Na2LiTaNb2O6 (space group P3m1, trigonal) by r2SCAN → crystal density 6.84 g/cm³, formation energy ΔEcp relative to the most competing phases 12 meV/atom, crystal binding energy relative to isolated atoms 5.96 eV per atom
YB (space group Cmcm, orthorhombic) by r²SCAN+rVV10 → crystal density 4.53 g/cm³, formation energy ΔEcp relative to the most competing phases 28 meV/atom, crystal binding energy relative to isolated atoms 5.78 eV per atom, DOS at the Fermi level 0.61 per eV per atom
SrCaIn4Sb2As2 (210) (space group P21/m, monoclinic) by r²SCAN+rVV10 → surface energy σ 0.54 J/m²
KLi2Ba3Cu2Po2Te6 (space group Cmm2), wavelength: 633, thickness: 10 by r²SCAN, from the optical spectrum → ħω_p (Drude) 4.58 eV
K2LiVO4 (space group P21) by r2SCAN → crystal density 2.67 g/cm³, formation energy ΔEcp relative to the most competing phases 9 meV/atom, crystal binding energy relative to isolated atoms 4.85 eV per atom
AlGeSe3 (space group R-3, rhombohedral) by r²SCAN+rVV10 → formation energy from the elements -0.63 eV per atom
KCaWReO8 (space group P2/c, monoclinic) by r2SCAN → bulk modulus B 50 GPa
LiBaSb (space group P63/mmc, hexagonal) by r²SCAN+rVV10 → modulus of rigidity 26 GPa, modulus of elasticity in tension 62 GPa
Ta2PdSe6 (space group C2/m, monoclinic) by r²SCAN+rVV10 → b-axis plasma frequency 2.56 eV, ωp,c 0.79 eV, ωp (maximum over directions) 2.56 eV
hafnium carbodiimide (Hf(CN2)2) (space group C2/c, monoclinic) by r²SCAN+rVV10 → crystal density 4.02 g/cm³, formation energy ΔEcp relative to the most competing phases 64 meV/atom, crystal binding energy relative to isolated atoms 6.52 eV per atom
NaLaAl4Si4 (space group P2/m) by r2SCAN → formation energy from the elements -0.27 eV per atom
Fe8OsAl6Si9 (space group P-1, triclinic) by r2SCAN → net magnetic moment μ 0.00 Bohr magnetons per atom